First-principles data

formula & case & method & calculated minimum vertical band gap [eV] \\
\hline
HfSSe & sheet, -1.6% uniaxial strain along a shortest lattice vector & LDA & 0.438 \\